Relaxed structures from a DFT study of Cd on Al's site at the Sb core of the 90° Shockley partial in AlSb (F-43m)

They can include metastable forms and reference structures, such as a clean host or a free molecule. Learned potentials proposed many of the starting structures, and made any amorphous part.

The defect in the dipole's cell (Al287CdSb288, charge -3), relaxed in r2SCAN:
576
Lattice="21.3824 -21.4636 0.0156 23.9224 21.4636 -0.0279 0 0 17.4789" pbc="T T T"
Sb 22.251 -18.338 0.034
Al 24.745 -17.434 0.03
Sb 17.066 -14.755 0.021
Sb 24.638 -14.755 0.018
Al 19.592 -13.859 0.023
Al 27.125 -13.813 0.008
Sb 11.959 -11.17 0.027
Sb 19.562 -11.173 0.017
Sb 27.096 -11.15 0.004
Al 22.089 -10.28 0.013
Sb 22.129 -7.6 0.012
Al 9.371 -6.666 0.024
Al 17.094 -6.69 0.007
Al 24.655 -6.697 0.005
Al 32.15 -6.735 0.009
Sb 32.223 -4.066 0
Sb 39.495 -4.143 -0.007
Sb 9.278 -3.986 0.028
Sb 17.225 -4.012 0.001
Sb 24.791 -4.018 0.002
Al 4.178 -3.122 0.03
Al 19.792 -3.124 0.006
Sb 20.166 -0.463 0.005
Sb 41.697 -0.47 0.007
Al 22.697 0.459 -0.002
Sb 23.032 3.127 0.001
Sb 38.569 3.057 0.007
Sb 15.639 3.262 -0.005
Al 25.577 4.032 -0.002
Al 33.307 3.991 0.034
Al 41.085 4.018 0.006
Al 18.13 4.088 0.002
Sb 18.204 6.743 0
Sb 25.694 6.711 0.002
Sb 33.316 6.691 0.03
Al 20.707 7.622 -0.001
Al 28.236 7.593 0.006
Al 35.874 7.577 0
Sb 20.726 10.288 0.003
Sb 28.268 10.279 0.005
Al 15.724 11.124 0.009
Al 23.233 11.187 0
Al 30.801 11.179 0.011
Sb 15.7 13.773 0.036
Sb 23.19 13.86 0.003
Sb 30.77 13.866 0.001
Al 18.193 14.671 -0.004
Al 25.7 14.757 0.001
Sb 25.59 17.432 0.001
Al 20.558 18.313 0
Sb 3.811 -0.453 0.12
Al 8.664 0.432 0.073
Al 1.266 0.455 0.067
Al 34.757 -3.261 0.173
Al 15.095 0.676 0.323
Sb 35.325 -0.681 0.699
Al 12.733 0.665 1.408
Sb 13.323 -3.889 2.025
Sb 37.902 -0.681 2.006
Al 13.262 -6.595 2.124
Sb 31.339 -0.489 2.092
Al 26.511 0.454 2.122
Sb 11.942 3.173 2.062
Al 7.068 4.079 2.15
Al 9.477 7.638 2.123
Sb 18.482 -18.328 2.213
Al 20.991 -17.426 2.216
Sb 20.871 -14.75 2.205
Sb 28.367 -14.723 2.176
Al 15.748 -13.898 2.204
Al 23.383 -13.856 2.2
Sb 15.748 -11.189 2.196
Sb 23.346 -11.179 2.194
Sb 30.829 -11.176 2.167
Al 33.348 -10.35 2.178
Al 18.288 -10.283 2.202
Al 25.855 -10.271 2.191
Al 10.697 -10.23 2.216
Sb 33.338 -7.708 2.181
Sb 18.332 -7.591 2.207
Sb 25.888 -7.6 2.187
Sb 10.709 -7.515 2.206
Al 20.877 -6.702 2.197
Al 28.403 -6.708 2.176
Sb 5.497 -3.995 2.223
Sb 21.016 -4.02 2.202
Sb 28.51 -4.035 2.172
Al 38.279 -3.318 2.201
Al 31.032 -3.163 2.18
Al 15.969 -3.066 2.165
Al 23.565 -3.111 2.184
Sb 23.931 -0.445 2.175
Al 19.04 0.448 2.22
Al 42.815 0.467 2.207
Sb 4.609 3.116 2.198
Sb 19.299 3.123 2.188
Sb 26.848 3.124 2.171
Al 37.172 3.869 2.184
Al 21.811 4.032 2.19
Al 29.439 3.974 2.175
Al 14.388 4.152 2.151
Sb 37.132 6.603 2.18
Sb 21.928 6.708 2.188
Sb 29.513 6.676 2.182
Sb 14.456 6.791 2.182
Al 16.968 7.613 2.188
Al 24.447 7.612 2.188
Al 32.06 7.585 2.223
Sb 16.976 10.265 2.197
Sb 24.485 10.291 2.19
Sb 32.088 10.291 2.201
Al 19.473 11.163 2.194
Al 27.008 11.19 2.19
Sb 19.431 13.825 2.202
Sb 26.98 13.873 2.191
Al 21.921 14.742 2.191
Al 29.505 14.785 2.193
Sb 21.805 17.411 2.192
Al 24.29 18.326 2.186
Sb 23.955 21 2.205
Al 35.848 -6.888 2.272
Al 8.022 -3.04 2.255
Sb 16.548 -0.446 2.258
Al 5.115 0.461 2.279
Sb 34.522 3.043 2.255
Sb 35.826 -4.259 2.361
Sb 7.717 -0.366 2.427
Al 33.824 0.431 2.518
Sb 12.774 -0.403 3.94
Sb 14.506 -7.52 4.345
Al 12.166 -3 4.271
Sb 27.643 -0.454 4.348
Sb 41.504 -0.463 4.324
Al 30.199 0.402 4.324
Al 38.903 0.422 4.323
Sb 15.556 3.113 4.315
Al 10.74 4.121 4.272
Sb 10.724 6.774 4.294
Sb 22.252 -18.337 4.402
Al 24.75 -17.434 4.398
Sb 17.061 -14.767 4.386
Sb 24.629 -14.761 4.386
Al 19.588 -13.868 4.387
Al 27.128 -13.861 4.376
Sb 11.961 -11.188 4.391
Sb 19.563 -11.185 4.381
Sb 27.079 -11.195 4.373
Al 22.088 -10.289 4.377
Al 29.584 -10.314 4.357
Al 14.486 -10.234 4.371
Sb 29.58 -7.661 4.363
Sb 22.131 -7.61 4.374
Al 32.1 -6.859 4.364
Al 17.07 -6.659 4.388
Al 24.652 -6.7 4.369
Al 9.454 -6.544 4.397
Sb 32.111 -4.226 4.355
Sb 39.475 -4.101 4.436
Sb 17.169 -3.969 4.397
Sb 24.787 -4.026 4.363
Sb 9.487 -3.811 4.402
Al 4.145 -3.13 4.396
Al 19.761 -3.106 4.381
Al 27.315 -3.12 4.358
Sb 3.779 -0.459 4.399
Al 15.273 0.427 4.415
Al 1.245 0.456 4.4
Al 22.708 0.454 4.384
Sb 23.048 3.123 4.367
Sb 30.683 3.071 4.386
Sb 38.551 3.094 4.366
Sb 8.246 3.257 4.366
Al 18.058 4.011 4.365
Al 25.593 4.025 4.359
Al 41.089 4.01 4.361
Sb 33.322 6.645 4.419
Sb 18.172 6.685 4.373
Sb 25.71 6.71 4.364
Al 13.219 7.643 4.363
Al 20.678 7.59 4.374
Al 28.252 7.602 4.363
Al 35.875 7.555 4.374
Sb 13.211 10.286 4.365
Sb 20.71 10.263 4.38
Sb 28.296 10.298 4.367
Al 15.733 11.106 4.396
Al 23.216 11.173 4.375
Al 30.83 11.226 4.38
Sb 15.712 13.745 4.435
Sb 23.175 13.848 4.379
Sb 30.84 13.933 4.371
Al 18.181 14.7 4.397
Al 25.683 14.748 4.373
Sb 25.563 17.422 4.373
Al 20.539 18.332 4.371
Al 34.562 -3.289 4.505
Sb 20.148 -0.445 4.452
Al 33.304 3.932 4.459
Al 8.836 0.669 4.706
Sb 34.103 -0.677 4.896
Al 11.193 0.659 5.789
Sb 31.464 -0.649 6.431
Sb 11.918 3.172 6.44
Sb 30.83 -11.185 6.539
Sb 13.314 -3.891 6.544
Al 30.988 -3.272 6.55
Al 23.568 -3.121 6.55
Al 42.726 0.444 6.546
Al 26.453 0.467 6.537
Al 14.411 4.043 6.513
Al 21.799 4.01 6.547
Sb 14.441 6.709 6.531
Al 9.483 7.623 6.495
Al 24.445 7.595 6.548
Sb 26.971 13.852 6.55
Al 29.491 14.763 6.548
Sb 18.45 -18.34 6.585
Al 20.968 -17.443 6.583
Sb 20.855 -14.762 6.577
Sb 28.364 -14.719 6.576
Al 15.792 -13.851 6.573
Al 23.369 -13.87 6.572
Sb 15.768 -11.157 6.552
Sb 23.33 -11.192 6.566
Al 18.305 -10.274 6.564
Al 25.839 -10.288 6.554
Al 33.342 -10.328 6.563
Al 10.698 -10.245 6.578
Sb 33.324 -7.687 6.571
Sb 18.346 -7.592 6.556
Sb 25.863 -7.619 6.556
Sb 10.709 -7.528 6.576
Al 35.829 -6.832 6.615
Al 20.887 -6.706 6.558
Al 28.377 -6.74 6.55
Al 13.257 -6.6 6.551
Sb 28.461 -4.075 6.551
Sb 5.472 -4.027 6.566
Sb 21.022 -4.03 6.551
Al 38.193 -3.178 6.598
Al 7.985 -3.064 6.567
Al 15.926 -3.036 6.605
Sb 23.925 -0.457 6.556
Sb 37.926 -0.499 6.59
Al 4.906 0.45 6.615
Al 18.829 0.451 6.622
Sb 4.603 3.126 6.57
Sb 19.272 3.109 6.554
Sb 26.83 3.133 6.55
Sb 34.742 3.084 6.626
Al 29.407 4.006 6.552
Al 37.276 3.999 6.59
Al 7.071 4.086 6.577
Sb 21.924 6.69 6.552
Sb 29.502 6.697 6.555
Sb 37.191 6.693 6.563
Al 16.947 7.583 6.561
Al 32.057 7.579 6.59
Sb 16.969 10.242 6.582
Sb 24.482 10.275 6.553
Sb 32.087 10.285 6.566
Al 19.464 11.159 6.566
Al 27.005 11.171 6.551
Sb 19.425 13.825 6.582
Al 21.912 14.755 6.561
Sb 21.795 17.431 6.564
Al 24.285 18.34 6.557
Sb 23.931 21.015 6.552
Sb 35.777 -4.194 6.665
Sb 7.392 -0.443 6.661
Sb 16.218 -0.364 6.774
Al 35.453 0.477 6.82
Sb 11.158 -0.429 8.301
Al 11.798 -3.028 8.631
Al 30.288 0.405 8.63
Al 10.752 4.107 8.637
Al 27.113 -13.832 8.747
Sb 27.072 -11.174 8.743
Al 14.494 -10.27 8.744
Al 29.583 -10.312 8.724
Sb 29.577 -7.661 8.736
Sb 14.537 -7.572 8.714
Al 17.092 -6.694 8.745
Al 24.645 -6.703 8.744
Sb 17.224 -4.016 8.739
Sb 24.773 -4.026 8.743
Al 19.792 -3.129 8.742
Al 27.3 -3.112 8.733
Sb 20.161 -0.467 8.736
Sb 27.688 -0.452 8.691
Al 22.69 0.455 8.722
Sb 8.309 3.122 8.73
Sb 23.032 3.121 8.736
Sb 30.695 3.077 8.713
Sb 15.64 3.263 8.734
Al 25.576 4.027 8.734
Al 18.132 4.083 8.743
Sb 18.206 6.737 8.747
Sb 25.694 6.707 8.738
Sb 10.717 6.759 8.679
Al 13.224 7.609 8.714
Al 20.709 7.617 8.739
Al 28.235 7.591 8.741
Sb 13.216 10.257 8.719
Sb 20.73 10.282 8.744
Sb 28.269 10.277 8.74
Al 23.233 11.187 8.737
Al 30.801 11.18 8.748
Sb 23.191 13.861 8.738
Sb 30.772 13.866 8.739
Al 25.7 14.759 8.736
Sb 25.591 17.433 8.731
Al 20.518 18.333 8.748
Sb 22.242 -18.343 8.768
Al 24.738 -17.442 8.766
Sb 17.062 -14.757 8.765
Sb 24.627 -14.766 8.756
Al 19.587 -13.86 8.764
Sb 11.957 -11.187 8.768
Sb 19.558 -11.176 8.757
Al 22.084 -10.284 8.752
Sb 22.121 -7.605 8.751
Al 32.087 -6.829 8.76
Al 9.373 -6.667 8.762
Sb 32.124 -4.199 8.757
Sb 39.432 -4.063 8.79
Sb 9.281 -3.988 8.766
Al 34.584 -3.248 8.842
Al 4.178 -3.119 8.764
Sb 34.161 -0.658 8.77
Sb 3.802 -0.452 8.843
Sb 41.568 -0.461 8.763
Al 8.669 0.433 8.81
Al 1.252 0.451 8.776
Sb 38.57 3.068 8.775
Al 33.323 3.887 8.797
Al 41.083 4.018 8.755
Sb 33.331 6.615 8.76
Al 35.871 7.556 8.754
Al 15.718 11.14 8.759
Sb 15.682 13.794 8.793
Al 18.159 14.737 8.755
Al 38.988 0.378 8.887
Al 15.098 0.676 9.062
Al 12.736 0.666 10.148
Sb 13.324 -3.89 10.764
Sb 11.943 3.175 10.802
Sb 20.869 -14.753 10.944
Sb 28.367 -14.725 10.915
Al 23.379 -13.861 10.94
Sb 15.748 -11.19 10.937
Sb 23.339 -11.185 10.934
Sb 30.832 -11.178 10.906
Al 33.355 -10.353 10.922
Al 18.286 -10.284 10.944
Al 25.846 -10.281 10.933
Sb 33.343 -7.716 10.923
Sb 18.329 -7.593 10.947
Sb 25.871 -7.611 10.929
Sb 10.709 -7.517 10.944
Al 20.872 -6.705 10.938
Al 28.384 -6.724 10.92
Al 13.262 -6.597 10.862
Sb 28.48 -4.054 10.916
Sb 21.006 -4.025 10.943
Al 30.991 -3.17 10.918
Al 15.969 -3.067 10.903
Al 23.552 -3.117 10.927
Sb 31.295 -0.5 10.887
Sb 23.875 -0.448 10.923
Al 26.431 0.46 10.87
Al 42.83 0.462 10.909
Sb 4.608 3.116 10.933
Sb 19.3 3.116 10.928
Sb 26.835 3.125 10.912
Al 21.812 4.025 10.927
Al 29.426 3.984 10.91
Al 7.067 4.078 10.888
Al 14.389 4.154 10.891
Sb 37.135 6.596 10.935
Sb 21.932 6.701 10.925
Sb 29.508 6.683 10.918
Sb 14.455 6.794 10.923
Al 9.478 7.637 10.863
Al 16.967 7.619 10.929
Al 24.448 7.61 10.923
Al 32.065 7.568 10.94
Sb 16.973 10.273 10.94
Sb 24.487 10.29 10.925
Sb 32.091 10.279 10.928
Al 19.471 11.169 10.924
Al 27.009 11.191 10.924
Sb 19.429 13.831 10.922
Sb 26.982 13.874 10.924
Al 21.919 14.746 10.922
Al 29.506 14.788 10.928
Sb 21.806 17.414 10.915
Al 24.292 18.325 10.913
Sb 23.968 20.998 10.916
Sb 18.479 -18.332 10.956
Al 20.984 -17.43 10.954
Al 15.745 -13.899 10.952
Al 10.697 -10.234 10.953
Al 35.816 -6.767 10.989
Sb 35.79 -4.117 11.04
Sb 5.498 -3.993 10.956
Al 38.222 -3.062 10.972
Al 8.023 -3.039 10.991
Sb 37.592 -0.481 10.975
Sb 16.549 -0.448 10.997
Al 19.043 0.443 10.958
Al 5.114 0.461 11.005
Sb 34.556 2.968 11.015
Al 37.184 3.858 10.963
Sb 7.716 -0.365 11.16
Al 33.917 0.313 11.19
Sb 12.774 -0.403 12.68
Al 12.166 -3 13.009
Al 30.075 0.438 13.012
Al 39.095 0.39 12.962
Al 10.741 4.123 13.012
Sb 10.726 6.778 13.035
Sb 22.251 -18.338 13.138
Al 24.749 -17.437 13.136
Sb 17.072 -14.76 13.128
Sb 24.629 -14.764 13.125
Al 19.594 -13.863 13.127
Al 27.127 -13.866 13.115
Sb 11.959 -11.184 13.131
Sb 19.565 -11.181 13.122
Sb 27.077 -11.201 13.112
Al 22.089 -10.288 13.119
Al 29.581 -10.324 13.095
Al 14.485 -10.232 13.111
Sb 29.574 -7.675 13.102
Sb 22.127 -7.611 13.117
Sb 14.505 -7.519 13.085
Al 32.095 -6.883 13.101
Al 17.069 -6.659 13.129
Al 24.647 -6.703 13.113
Al 9.454 -6.542 13.134
Sb 32.096 -4.26 13.076
Sb 39.484 -4.088 13.102
Sb 17.166 -3.97 13.139
Sb 24.773 -4.03 13.109
Sb 9.485 -3.809 13.141
Al 4.148 -3.131 13.13
Al 19.757 -3.108 13.125
Al 27.299 -3.13 13.1
Sb 3.79 -0.459 13.128
Sb 27.563 -0.457 13.085
Sb 41.657 -0.458 13.086
Al 1.261 0.457 13.115
Al 22.689 0.457 13.141
Sb 15.556 3.113 13.055
Sb 23.043 3.124 13.11
Sb 30.665 3.082 13.116
Sb 38.576 3.065 13.132
Sb 8.246 3.258 13.105
Al 18.059 4.009 13.104
Al 25.586 4.032 13.097
Al 41.083 4.016 13.108
Sb 33.316 6.648 13.138
Sb 18.173 6.683 13.109
Sb 25.708 6.716 13.104
Al 13.222 7.648 13.106
Al 20.681 7.586 13.107
Al 28.249 7.611 13.098
Al 35.872 7.56 13.115
Sb 13.215 10.292 13.111
Sb 20.713 10.258 13.105
Sb 28.295 10.305 13.104
Al 15.725 11.152 13.122
Al 23.218 11.172 13.109
Al 30.832 11.225 13.108
Sb 15.698 13.802 13.138
Sb 23.179 13.846 13.107
Sb 30.84 13.933 13.105
Al 18.183 14.722 13.105
Al 25.686 14.747 13.107
Sb 25.568 17.421 13.103
Al 20.557 18.333 13.101
Al 34.525 -3.282 13.242
Sb 20.136 -0.446 13.201
Al 15.275 0.426 13.155
Al 33.301 3.934 13.175
Al 8.831 0.669 13.444
Sb 34.112 -0.677 13.709
Al 11.189 0.657 14.528
Sb 31.443 -0.661 14.997
Al 30.993 -3.272 15.249
Sb 38.102 -0.547 15.203
Sb 11.917 3.171 15.179
Al 9.486 7.63 15.236
Sb 18.465 -18.338 15.324
Al 20.977 -17.438 15.325
Sb 20.864 -14.758 15.317
Sb 28.367 -14.715 15.316
Al 23.377 -13.866 15.312
Al 15.798 -13.836 15.308
Sb 23.336 -11.189 15.307
Sb 30.838 -11.176 15.28
Sb 15.774 -11.145 15.292
Al 18.309 -10.267 15.305
Al 25.845 -10.286 15.295
Al 33.348 -10.314 15.308
Al 10.697 -10.237 15.314
Sb 33.346 -7.669 15.31
Sb 18.348 -7.586 15.298
Sb 25.869 -7.618 15.297
Sb 10.707 -7.521 15.316
Al 35.849 -6.8 15.349
Al 20.888 -6.702 15.301
Al 28.386 -6.745 15.289
Al 13.257 -6.597 15.291
Sb 28.471 -4.084 15.286
Sb 5.47 -4.027 15.306
Sb 21.022 -4.028 15.296
Sb 13.312 -3.888 15.284
Al 38.278 -3.19 15.294
Al 7.982 -3.063 15.307
Al 23.566 -3.118 15.296
Al 15.925 -3.035 15.346
Sb 23.918 -0.454 15.31
Al 26.443 0.477 15.289
Al 42.846 0.459 15.278
Sb 4.602 3.127 15.31
Sb 19.272 3.111 15.296
Sb 26.823 3.141 15.29
Al 14.411 4.042 15.253
Al 21.798 4.014 15.29
Al 29.396 4.024 15.275
Al 37.253 4.012 15.305
Al 7.07 4.088 15.318
Sb 14.442 6.708 15.271
Sb 21.924 6.694 15.293
Sb 29.497 6.712 15.292
Sb 37.203 6.709 15.299
Al 16.945 7.591 15.29
Al 24.445 7.598 15.289
Al 32.052 7.594 15.31
Sb 16.966 10.252 15.299
Sb 24.481 10.278 15.293
Sb 32.085 10.298 15.299
Al 19.469 11.149 15.29
Al 27.005 11.174 15.291
Sb 19.436 13.811 15.282
Sb 26.969 13.855 15.29
Al 21.922 14.746 15.294
Al 29.491 14.761 15.286
Sb 21.816 17.417 15.289
Al 24.302 18.334 15.294
Sb 24.014 21.015 15.299
Sb 35.828 -4.157 15.386
Sb 7.386 -0.442 15.401
Al 4.898 0.45 15.358
Al 18.826 0.453 15.371
Sb 34.689 3.209 15.371
Sb 16.216 -0.363 15.516
Cd 35.604 0.6 15.686
Sb 11.153 -0.429 17.041
Al 30.386 0.436 17.291
Al 11.795 -3.028 17.371
Sb 27.772 -0.447 17.394
Al 39.17 0.399 17.392
Sb 30.705 3.108 17.431
Al 10.751 4.106 17.376
Sb 10.716 6.759 17.419
Al 14.497 -10.261 17.482
Al 29.609 -10.272 17.464
Sb 14.539 -7.565 17.454
Sb 29.634 -7.608 17.474
Al 27.326 -3.107 17.464
Sb 8.308 3.122 17.471
Al 13.223 7.608 17.453
Sb 13.217 10.256 17.46
